Calculations on the gas-phase dissociative electron attachment e⁻ + BH2(CO) → BH(CO)⁻ + H with PBE0-D3(BJ)//ωB97X-D3(BJ) (remark: not checked against measurements) yield a thermochemical threshold energy at 0 K of 2.64 eV.